Computed values

beta-WB (Cmcm); optB86b-vdW; magnetic moment 0.00 μ_B/atom